crystal  system  functional  remark  length of the shortest tantalum–nitrogen bond [Å]  longest Ta–N bond [Å]  shortest Ta–O_surf bond distance [Å]  longest Ta–O(surf) bond length [Å]  Δz above the uppermost heavy atom of the adsorbate-free surface [Å]
hydroxylated (0001) surface of α-Al2O3 with a bridging OH density of 15.3 nm⁻²  Ta atom (in C12H29N3Ta; bonded to 3 N, and to 3 O of the surface) of the adsorbed product of the step O-H* + Ta(NtBu)(NEt2)3 → O-Ta(NtBu)(NEt2)2* + HNEt2, coverage 0.73 per nm²  r²SCAN+rVV10  the product may have lower forms  1.80  2.07  2.02  2.42  1.7